| formula | system | method | remark | magnitude of the difference between its faces' vacuum levels [eV] |
|---|---|---|---|---|
| unsupported (011) nanosheet comprising 8 cationic layers of m-HfO2 (P21/c) | H2O uptake: 4 per 37 Å² per face | r²SCAN on r²SCAN+rVV10 geometries | not checked against measurements; some molecules are loosely bound and turn easily; sensitive to the arrangement of H | 0.01 |
| unsupported (011) nanosheet comprising 8 cationic layers of m-ZrO2 (P21/c) | H2O uptake: 3 per 38 Å² per face | r²SCAN on r²SCAN+rVV10 geometries | not checked against measurements; sensitive to the arrangement of H | 0.00 |
| free-standing Hf0.5Zr0.5O2 slab (parent phase: non-polar orthorhombic Pbcn, orientation: (001), cation layers: 6) | indices in the a, b, c = 5.0, 5.7, 5.2 Å setting, Hf/Zr alternating plane by plane, after adsorption of 1 H2O per side per 28 Å² cell | PBEsol on r²SCAN+rVV10 geometries | not checked against measurements; sensitive to the arrangement of H | 0.00 |
| substrate-free TiO2 film (tetragonal rutile, P42/mnm) with (110) orientation and 4 layers of cations | (2×1) cell, 2 NH3(ads)/38 Å² on each side | LDA on r²SCAN+rVV10 geometries | not checked against measurements; sensitive to the arrangement of H | 0.00 |